{"formula": "cubic diamond (C)", "case": "Li_C defect, q = +1, spin moment 2 μB, Li relaxed off-site, defect density 1e20 cm⁻³, without phonon-carrier scattering", "xc": "HSE06 (partly with r2SCAN force constants) + T-matrix and Boltzmann transport", "remark": "the same calculation in r2SCAN missed its lab check on dopants that give free carriers; leaves out scattering by the defect's spin or reorientation; from a small supercell, whose images affect the defect strongly; rough, as a distortion around the defect is nearly unstable", "mean phonon-defect scattering rate at 4 THz (mass perturbation only) [ns⁻¹]": 0.0070, "mean phonon-defect scattering rate at 6 THz (mass perturbation only) [ns⁻¹]": 0.036, "mean phonon-defect scattering rate at 8 THz (mass perturbation only) [ns⁻¹]": 0.12, "mean phonon-defect scattering rate at 12 THz (mass perturbation only) [ns⁻¹]": 0.63, "mean phonon-defect scattering rate at 16 THz (mass perturbation only) [ns⁻¹]": 2.6, "mean phonon-defect scattering rate at 24 THz (mass perturbation only) [ns⁻¹]": 13}
{"formula": "zinc-blende GaAs", "case": "Fe_Ga defect, neutral defect with 5 unpaired electrons, concentration 1 × 10²⁰ cm⁻³", "xc": "r2SCAN + T-matrix and Boltzmann transport", "remark": "this method missed its lab check; leaves out scattering by the defect's spin or reorientation; the change in the bonds probably reaches beyond the atoms calculated", "mean phonon-defect scattering rate at 0.5 THz (mass perturbation only) [ns⁻¹]": 0.00044, "mean phonon-defect scattering rate at 1 THz (mass perturbation only) [ns⁻¹]": 0.0084, "mean phonon-defect scattering rate at 1.5 THz (mass perturbation only) [ns⁻¹]": 0.063, "mean phonon-defect scattering rate at 2 THz (mass perturbation only) [ns⁻¹]": 0.48, "mean phonon-defect scattering rate at 3 THz (mass perturbation only) [ns⁻¹]": 2.1, "mean phonon-defect scattering rate at 4 THz (mass perturbation only) [ns⁻¹]": 0.33}
{"formula": "wurtzite AlN", "case": "Ga_Al defect, defect conc. 1E20/cm³, charge 0", "xc": "PBEsol (partly with r2SCAN force constants) + T-matrix and Boltzmann transport", "remark": "the same calculation in r2SCAN missed its lab check", "mean phonon-defect scattering rate at 2 THz (mass perturbation only) [ns⁻¹]": 0.40, "mean phonon-defect scattering rate at 3 THz (mass perturbation only) [ns⁻¹]": 2.7, "mean phonon-defect scattering rate at 4 THz (mass perturbation only) [ns⁻¹]": 14, "mean phonon-defect scattering rate at 6 THz (mass perturbation only) [ns⁻¹]": 140, "mean phonon-defect scattering rate at 8 THz (mass perturbation only) [ns⁻¹]": 58, "mean phonon-defect scattering rate at 12 THz (mass perturbation only) [ns⁻¹]": 48}
{"formula": "α-Al₂O₃", "case": "P_Al defect, N_defect = 1e20 cm^-3, charge state +2, free-carrier scattering omitted", "xc": "r2SCAN + T-matrix and Boltzmann transport", "remark": "this method missed its lab check on dopants that give free carriers", "mean phonon-defect scattering rate at 2 THz (mass perturbation only) [ns⁻¹]": 0.0016, "mean phonon-defect scattering rate at 3 THz (mass perturbation only) [ns⁻¹]": 0.0088, "mean phonon-defect scattering rate at 4 THz (mass perturbation only) [ns⁻¹]": 0.032, "mean phonon-defect scattering rate at 6 THz (mass perturbation only) [ns⁻¹]": 0.28, "mean phonon-defect scattering rate at 8 THz (mass perturbation only) [ns⁻¹]": 1.7, "mean phonon-defect scattering rate at 12 THz (mass perturbation only) [ns⁻¹]": 2.3}
{"formula": "zinc-blende AlAs", "sg": "F4̄3m", "case": "P_As defect, defect conc. 1E20/cm³, charge 0", "xc": "r2SCAN + T-matrix and Boltzmann transport", "remark": "this method missed its lab check", "mean phonon-defect scattering rate at 0.5 THz (mass perturbation only) [ns⁻¹]": 0.0053, "mean phonon-defect scattering rate at 1 THz (mass perturbation only) [ns⁻¹]": 0.088, "mean phonon-defect scattering rate at 1.5 THz (mass perturbation only) [ns⁻¹]": 0.48, "mean phonon-defect scattering rate at 2 THz (mass perturbation only) [ns⁻¹]": 1.7, "mean phonon-defect scattering rate at 3 THz (mass perturbation only) [ns⁻¹]": 14, "mean phonon-defect scattering rate at 4 THz (mass perturbation only) [ns⁻¹]": 40}
{"formula": "4H-SiC", "sg": "P6₃mc", "case": "Li_Si defect, 4H phase, k-type Si position, uncharged, 3 unpaired e⁻, defect conc. 1E20/cm3", "xc": "PBEsol (partly with r2SCAN force constants) + T-matrix and Boltzmann transport", "remark": "the same calculation in r2SCAN missed its lab check; leaves out scattering by the defect's spin or reorientation; the change in the bonds probably reaches beyond the atoms calculated; from a small supercell, whose images affect the defect strongly", "mean phonon-defect scattering rate at 2 THz (mass perturbation only) [ns⁻¹]": 0.044, "mean phonon-defect scattering rate at 3 THz (mass perturbation only) [ns⁻¹]": 0.22, "mean phonon-defect scattering rate at 4 THz (mass perturbation only) [ns⁻¹]": 0.67, "mean phonon-defect scattering rate at 6 THz (mass perturbation only) [ns⁻¹]": 3.1, "mean phonon-defect scattering rate at 8 THz (mass perturbation only) [ns⁻¹]": 13, "mean phonon-defect scattering rate at 12 THz (mass perturbation only) [ns⁻¹]": 74}
{"formula": "beta-Ga2O3", "sg": "C2/m", "case": "S on O's site, threefold (two octahedral Ga neighbors) O site, neutral, 1e20 defects/cm³", "xc": "r2SCAN + T-matrix and Boltzmann transport", "remark": "this method missed its lab check; the longest shear waves are probably too slow", "mean phonon-defect scattering rate at 1 THz (mass perturbation only) [ns⁻¹]": 0.0041}
{"formula": "cassiterite (SnO₂)", "case": "Ge_Sn defect, defect conc. 1E20/cm³, charge 0", "xc": "r2SCAN + T-matrix and Boltzmann transport", "remark": "this method missed its lab check", "mean phonon-defect scattering rate at 1.5 THz (mass perturbation only) [ns⁻¹]": 0.12, "mean phonon-defect scattering rate at 2 THz (mass perturbation only) [ns⁻¹]": 0.41, "mean phonon-defect scattering rate at 3 THz (mass perturbation only) [ns⁻¹]": 2.9, "mean phonon-defect scattering rate at 4 THz (mass perturbation only) [ns⁻¹]": 16, "mean phonon-defect scattering rate at 6 THz (mass perturbation only) [ns⁻¹]": 28, "mean phonon-defect scattering rate at 8 THz (mass perturbation only) [ns⁻¹]": 21}
{"formula": "ZnInGaO₄", "sg": "R3m", "case": "Ca_In defect, ordered cell, defect charge -1, defect density 1e20 cm⁻³, scattering by free carriers not included", "xc": "HSE06 (partly with r2SCAN force constants) + T-matrix and Boltzmann transport", "remark": "the same calculation in r2SCAN missed its lab check on dopants that give free carriers; the real, disordered material conducts heat much less well", "mean phonon-defect scattering rate at 0.5 THz (mass perturbation only) [ns⁻¹]": 0.0060, "mean phonon-defect scattering rate at 1 THz (mass perturbation only) [ns⁻¹]": 0.089, "mean phonon-defect scattering rate at 1.5 THz (mass perturbation only) [ns⁻¹]": 0.46, "mean phonon-defect scattering rate at 2 THz (mass perturbation only) [ns⁻¹]": 1.1, "mean phonon-defect scattering rate at 3 THz (mass perturbation only) [ns⁻¹]": 11, "mean phonon-defect scattering rate at 4 THz (mass perturbation only) [ns⁻¹]": 20}
{"formula": "cubic BAs", "sg": "F-43m", "case": "Al on B's site, neutral, 1e20 defects/cm³", "xc": "HSE06 (partly with r2SCAN force constants) + T-matrix and Boltzmann transport", "remark": "the same calculation in r2SCAN missed its lab check", "mean phonon-defect scattering rate at 1.5 THz (mass perturbation only) [ns⁻¹]": 0.010, "mean phonon-defect scattering rate at 2 THz (mass perturbation only) [ns⁻¹]": 0.034, "mean phonon-defect scattering rate at 3 THz (mass perturbation only) [ns⁻¹]": 0.21, "mean phonon-defect scattering rate at 4 THz (mass perturbation only) [ns⁻¹]": 1.1, "mean phonon-defect scattering rate at 6 THz (mass perturbation only) [ns⁻¹]": 2.9, "mean phonon-defect scattering rate at 8 THz (mass perturbation only) [ns⁻¹]": 0.76}
{"formula": "zinc-blende GeSi", "case": "C_Ge defect, modeled as ordered, uncharged defects at 1E20/cm³", "xc": "PBEsol (partly with r2SCAN force constants) + T-matrix and Boltzmann transport", "remark": "the same calculation in r2SCAN missed its lab check; the real, disordered material conducts heat much less well", "mean phonon-defect scattering rate at 0.5 THz (mass perturbation only) [ns⁻¹]": 0.0081, "mean phonon-defect scattering rate at 1 THz (mass perturbation only) [ns⁻¹]": 0.13, "mean phonon-defect scattering rate at 1.5 THz (mass perturbation only) [ns⁻¹]": 0.67, "mean phonon-defect scattering rate at 2 THz (mass perturbation only) [ns⁻¹]": 2.5, "mean phonon-defect scattering rate at 3 THz (mass perturbation only) [ns⁻¹]": 26, "mean phonon-defect scattering rate at 4 THz (mass perturbation only) [ns⁻¹]": 60}
{"formula": "zinc-blende InP", "case": "Hf_In defect, N_defect = 1e20 cm^-3, charge state +1, free-carrier scattering omitted", "xc": "PBEsol (partly with r2SCAN force constants) + T-matrix and Boltzmann transport", "remark": "the same calculation in r2SCAN missed its lab check on dopants that give free carriers", "mean phonon-defect scattering rate at 0.5 THz (mass perturbation only) [ns⁻¹]": 0.020, "mean phonon-defect scattering rate at 1 THz (mass perturbation only) [ns⁻¹]": 0.67, "mean phonon-defect scattering rate at 1.5 THz (mass perturbation only) [ns⁻¹]": 18, "mean phonon-defect scattering rate at 2 THz (mass perturbation only) [ns⁻¹]": 13, "mean phonon-defect scattering rate at 3 THz (mass perturbation only) [ns⁻¹]": 1.5}
{"formula": "wurtzite ZnO", "sg": "P63mc", "case": "N on O's site, charge -1, no free-carrier scattering, 1e20 defects/cm³", "xc": "PBEsol (partly with r2SCAN force constants) + T-matrix and Boltzmann transport", "remark": "the same calculation in r2SCAN missed its lab check on dopants that give free carriers", "mean phonon-defect scattering rate at 1.5 THz (mass perturbation only) [ns⁻¹]": 0.00077, "mean phonon-defect scattering rate at 2 THz (mass perturbation only) [ns⁻¹]": 0.0024, "mean phonon-defect scattering rate at 3 THz (mass perturbation only) [ns⁻¹]": 0.019, "mean phonon-defect scattering rate at 4 THz (mass perturbation only) [ns⁻¹]": 0.015}
{"formula": "rutile GeO₂", "sg": "P4₂/mnm", "case": "N_O defect, N_defect = 1e20 cm^-3, charge state -1, free-carrier scattering omitted", "xc": "PBEsol (partly with r2SCAN force constants) + T-matrix and Boltzmann transport", "remark": "the same calculation in r2SCAN missed its lab check on dopants that give free carriers", "mean phonon-defect scattering rate at 1.5 THz (mass perturbation only) [ns⁻¹]": 0.00014, "mean phonon-defect scattering rate at 2 THz (mass perturbation only) [ns⁻¹]": 0.00043, "mean phonon-defect scattering rate at 3 THz (mass perturbation only) [ns⁻¹]": 0.0019, "mean phonon-defect scattering rate at 4 THz (mass perturbation only) [ns⁻¹]": 0.0053, "mean phonon-defect scattering rate at 6 THz (mass perturbation only) [ns⁻¹]": 0.083, "mean phonon-defect scattering rate at 8 THz (mass perturbation only) [ns⁻¹]": 0.58}
{"formula": "zinc-blende GaP", "sg": "F-43m", "case": "Sb on Ga's site, neutral, 1e20 defects/cm³", "xc": "r2SCAN + T-matrix and Boltzmann transport", "remark": "this method missed its lab check; its structure depends on the supercell's size", "mean phonon-defect scattering rate at 0.5 THz (mass perturbation only) [ns⁻¹]": 0.0053, "mean phonon-defect scattering rate at 1 THz (mass perturbation only) [ns⁻¹]": 0.11, "mean phonon-defect scattering rate at 1.5 THz (mass perturbation only) [ns⁻¹]": 0.83, "mean phonon-defect scattering rate at 2 THz (mass perturbation only) [ns⁻¹]": 6.2, "mean phonon-defect scattering rate at 3 THz (mass perturbation only) [ns⁻¹]": 34}
{"formula": "BN", "sg": "F4̄3m", "case": "Mo_B defect, q = +1, S = 2/2, without phonon–carrier scattering, n_def = 1×10²⁰ cm⁻³", "xc": "PBEsol (partly with r2SCAN force constants) + T-matrix and Boltzmann transport", "remark": "the same calculation in r2SCAN missed its lab check on dopants that give free carriers; leaves out scattering by the defect's spin or reorientation; from a small supercell, whose images affect the defect strongly", "mean phonon-defect scattering rate at 3 THz (mass perturbation only) [ns⁻¹]": 1.5, "mean phonon-defect scattering rate at 4 THz (mass perturbation only) [ns⁻¹]": 7.0, "mean phonon-defect scattering rate at 6 THz (mass perturbation only) [ns⁻¹]": 170, "mean phonon-defect scattering rate at 8 THz (mass perturbation only) [ns⁻¹]": 470, "mean phonon-defect scattering rate at 12 THz (mass perturbation only) [ns⁻¹]": 75, "mean phonon-defect scattering rate at 16 THz (mass perturbation only) [ns⁻¹]": 63}
{"formula": "B3 AlP", "case": "Zn_Al defect, N_defect = 1e20 cm^-3, charge state -1, free-carrier scattering omitted", "xc": "PBEsol (partly with r2SCAN force constants) + T-matrix and Boltzmann transport", "remark": "the same calculation in r2SCAN missed its lab check on dopants that give free carriers", "mean phonon-defect scattering rate at 1 THz (mass perturbation only) [ns⁻¹]": 0.095, "mean phonon-defect scattering rate at 1.5 THz (mass perturbation only) [ns⁻¹]": 0.64, "mean phonon-defect scattering rate at 2 THz (mass perturbation only) [ns⁻¹]": 3.2, "mean phonon-defect scattering rate at 3 THz (mass perturbation only) [ns⁻¹]": 63, "mean phonon-defect scattering rate at 4 THz (mass perturbation only) [ns⁻¹]": 41, "mean phonon-defect scattering rate at 6 THz (mass perturbation only) [ns⁻¹]": 25}
{"formula": "MgO", "sg": "Fm-3m", "case": "Nb on Mg's site, neutral, 3 unpaired electrons, 1e20 defects/cm³", "xc": "PBEsol (partly with r2SCAN force constants) + T-matrix and Boltzmann transport", "remark": "the same calculation in r2SCAN missed its lab check; leaves out scattering by the defect's spin or reorientation", "mean phonon-defect scattering rate at 2 THz (mass perturbation only) [ns⁻¹]": 1.1, "mean phonon-defect scattering rate at 3 THz (mass perturbation only) [ns⁻¹]": 11, "mean phonon-defect scattering rate at 4 THz (mass perturbation only) [ns⁻¹]": 120, "mean phonon-defect scattering rate at 6 THz (mass perturbation only) [ns⁻¹]": 92, "mean phonon-defect scattering rate at 8 THz (mass perturbation only) [ns⁻¹]": 28, "mean phonon-defect scattering rate at 12 THz (mass perturbation only) [ns⁻¹]": 19}
{"formula": "zinc-blende GaSb", "case": "P_Sb defect, defect conc. 1E20/cm³, charge 0", "xc": "r2SCAN + T-matrix and Boltzmann transport", "remark": "this method missed its lab check", "mean phonon-defect scattering rate at 0.5 THz (mass perturbation only) [ns⁻¹]": 0.030, "mean phonon-defect scattering rate at 1 THz (mass perturbation only) [ns⁻¹]": 0.53, "mean phonon-defect scattering rate at 1.5 THz (mass perturbation only) [ns⁻¹]": 5.1, "mean phonon-defect scattering rate at 2 THz (mass perturbation only) [ns⁻¹]": 24, "mean phonon-defect scattering rate at 3 THz (mass perturbation only) [ns⁻¹]": 13}
{"formula": "cubic InAs", "sg": "F4̄3m", "case": "Zr_In defect, N_defect = 1e20 cm^-3, charge state +1, free-carrier scattering omitted", "xc": "r2SCAN + T-matrix and Boltzmann transport", "remark": "this method missed its lab check on dopants that give free carriers; the host's gap nearly or wholly closes in this functional", "mean phonon-defect scattering rate at 0.5 THz (mass perturbation only) [ns⁻¹]": 0.0027, "mean phonon-defect scattering rate at 1 THz (mass perturbation only) [ns⁻¹]": 0.074, "mean phonon-defect scattering rate at 1.5 THz (mass perturbation only) [ns⁻¹]": 1.4, "mean phonon-defect scattering rate at 2 THz (mass perturbation only) [ns⁻¹]": 2.7}
{"formula": "β-Si₃N₄", "case": "As_N defect, site N 6h, charge 0, relaxed off-site As, N_def = 1e20 cm^-3", "xc": "PBEsol (partly with r2SCAN force constants) + T-matrix and Boltzmann transport", "remark": "the same calculation in r2SCAN missed its lab check; this method makes the pure crystal's conductivity far too high", "mean phonon-defect scattering rate at 2 THz (mass perturbation only) [ns⁻¹]": 1.1, "mean phonon-defect scattering rate at 3 THz (mass perturbation only) [ns⁻¹]": 15, "mean phonon-defect scattering rate at 4 THz (mass perturbation only) [ns⁻¹]": 130, "mean phonon-defect scattering rate at 6 THz (mass perturbation only) [ns⁻¹]": 100, "mean phonon-defect scattering rate at 8 THz (mass perturbation only) [ns⁻¹]": 71, "mean phonon-defect scattering rate at 12 THz (mass perturbation only) [ns⁻¹]": 52}
{"formula": "diamond cubic Si", "case": "Mo_Si defect, neutral defect with 2 unpaired electrons, concentration 1 × 10²⁰ cm⁻³", "xc": "HSE06 (partly with r2SCAN force constants) + T-matrix and Boltzmann transport", "remark": "the same calculation in r2SCAN missed its lab check; leaves out scattering by the defect's spin or reorientation; from a small supercell, whose images affect the defect strongly", "mean phonon-defect scattering rate at 1 THz (mass perturbation only) [ns⁻¹]": 0.17, "mean phonon-defect scattering rate at 1.5 THz (mass perturbation only) [ns⁻¹]": 1.1, "mean phonon-defect scattering rate at 2 THz (mass perturbation only) [ns⁻¹]": 5.3, "mean phonon-defect scattering rate at 3 THz (mass perturbation only) [ns⁻¹]": 160, "mean phonon-defect scattering rate at 4 THz (mass perturbation only) [ns⁻¹]": 93, "mean phonon-defect scattering rate at 6 THz (mass perturbation only) [ns⁻¹]": 52}
{"formula": "zinc-blende AlSb", "case": "Si_Al defect, N_defect = 1e20 cm^-3, charge state +1, free-carrier scattering omitted", "xc": "r2SCAN + T-matrix and Boltzmann transport", "remark": "this method missed its lab check on dopants that give free carriers", "mean phonon-defect scattering rate at 0.5 THz (mass perturbation only) [ns⁻¹]": 5.6e-06, "mean phonon-defect scattering rate at 1 THz (mass perturbation only) [ns⁻¹]": 0.00011, "mean phonon-defect scattering rate at 1.5 THz (mass perturbation only) [ns⁻¹]": 0.0012, "mean phonon-defect scattering rate at 2 THz (mass perturbation only) [ns⁻¹]": 0.0063, "mean phonon-defect scattering rate at 3 THz (mass perturbation only) [ns⁻¹]": 0.0071}
{"formula": "wurtzite GaN", "case": "Sr_Ga defect, N_defect = 1e20 cm^-3, charge state -1, free-carrier scattering omitted", "xc": "PBEsol (partly with r2SCAN force constants) + T-matrix and Boltzmann transport", "remark": "the same calculation in r2SCAN missed its lab check on dopants that give free carriers; from a small supercell, whose images affect the defect strongly", "mean phonon-defect scattering rate at 1 THz (mass perturbation only) [ns⁻¹]": 0.0033, "mean phonon-defect scattering rate at 1.5 THz (mass perturbation only) [ns⁻¹]": 0.018, "mean phonon-defect scattering rate at 2 THz (mass perturbation only) [ns⁻¹]": 0.063, "mean phonon-defect scattering rate at 3 THz (mass perturbation only) [ns⁻¹]": 0.48, "mean phonon-defect scattering rate at 4 THz (mass perturbation only) [ns⁻¹]": 3.9, "mean phonon-defect scattering rate at 6 THz (mass perturbation only) [ns⁻¹]": 5.8}